WBa<sub>2</sub>O<sub>5</sub> (#62), +2.4% strain applied along the [100] axis; PBEsol; minimum optical phonon frequency ω<sub>min</sub> at the Γ point (imaginary modes negative): 32.85 cm⁻¹; average electronic part of the relative permittivity: 4.595; static refractive index n(0) averaged over directions: 2.144
defect chalcopyrite Al<sub>2</sub>CdSe<sub>4</sub> (#82); PBEsol; minimum optical phonon frequency ω<sub>min</sub> at the Γ point (imaginary modes negative): 64.50 cm⁻¹; average electronic part of the relative permittivity: 6.480; static refractive index n(0) averaged over directions: 2.546; signed birefringence (n<sub>ε</sub> − n<sub>ω</sub>): -0.022
Ca<sub>2</sub>RbCl<sub>5</sub> (#71), 6 GPa; r2SCAN+D3(BJ); minimum optical phonon frequency ω<sub>min</sub> at the Γ point (imaginary modes negative): 89.31 cm⁻¹; average electronic part of the relative permittivity: 3.039; static refractive index n(0) averaged over directions: 1.743
RhMn<sub>3</sub> (#221), biaxially strained by +2.25% in the (001) plane, cell otherwise fixed; r²SCAN (remark: doubtful); minimum optical phonon frequency ω<sub>min</sub> at the Γ point (imaginary modes negative): 222.6 cm⁻¹
InB<sub>3</sub>N<sub>4</sub> (#215); PET-OMat-S (machine-learned potential); minimum optical phonon frequency ω<sub>min</sub> at the Γ point (imaginary modes negative): 245.7 cm⁻¹; mean κ<sub>lat</sub> (T = 300 K): 8.037 W/(m·K); directionally averaged lattice thermal conductivity at 300 K without isotope scattering: 8.092 W/(m·K)
Pb5Se4Te (R3m), on the lattice of Hg5Se4Te; PET-OMat-S (machine-learned potential); minimum optical phonon frequency ω<sub>min</sub> at the Γ point (imaginary modes negative): -39.52 cm⁻¹
Ta<sub>2</sub>Ge (#139), fixed Ta<sub>2</sub>Sn cell; HSEsol; minimum optical phonon frequency ω<sub>min</sub> at the Γ point (imaginary modes negative): 136.0 cm⁻¹
AlBiO<sub>3</sub> (#148), fixed BiGaO<sub>3</sub> cell; rVV10 (remark: doubtful: it relaxed to a cell whose proportions differ from the given one's by over 8%); minimum optical phonon frequency ω<sub>min</sub> at the Γ point (imaginary modes negative): 104.2 cm⁻¹
PdCaF<sub>6</sub> (#225); r²SCAN; minimum optical phonon frequency ω<sub>min</sub> at the Γ point (imaginary modes negative): -51.37 cm⁻¹; average electronic part of the relative permittivity: 2.250; static refractive index n(0) averaged over directions: 1.500; signed birefringence (n<sub>ε</sub> − n<sub>ω</sub>): 0.000
MgCaO<sub>2</sub> (#152); SevenNet-0 (machine-learned potential); minimum optical phonon frequency ω<sub>min</sub> at the Γ point (imaginary modes negative): 44.53 cm⁻¹
PdSe<sub>2</sub> (#205); PET-OMAD-S (machine-learned potential); minimum optical phonon frequency ω<sub>min</sub> at the Γ point (imaginary modes negative): 53.94 cm⁻¹
WTi<sub>2</sub> (#139), under biaxial strain of +1.5% in the (001) plane; HSE06; minimum optical phonon frequency ω<sub>min</sub> at the Γ point (imaginary modes negative): 132.4 cm⁻¹
Pb5SnS2Te4 (Pm), -3.6% biaxial strain in the (100) plane; r²SCAN; minimum optical phonon frequency ω<sub>min</sub> at the Γ point (imaginary modes negative): 31.97 cm⁻¹
zinc-blende BeS, -1% strain applied along the [110] axis; PBEsol; minimum optical phonon frequency ω<sub>min</sub> at the Γ point (imaginary modes negative): 575.9 cm⁻¹; mean κ<sub>lat</sub> (T = 300 K): 186.4 W/(m·K); directionally averaged lattice thermal conductivity at 300 K without isotope scattering: 206.7 W/(m·K)
Ru<sub>4</sub>Sr<sub>2</sub>Si<sub>2</sub>AsP (#38), -1% strain applied along the [010] axis; PBEsol; minimum optical phonon frequency ω<sub>min</sub> at the Γ point (imaginary modes negative): 119.4 cm⁻¹
Mg<sub>2</sub>NaRbP<sub>2</sub> (#99); r²SCAN; minimum optical phonon frequency ω<sub>min</sub> at the Γ point (imaginary modes negative): 83.24 cm⁻¹; average electronic part of the relative permittivity: 5.655; static refractive index n(0) averaged over directions: 2.378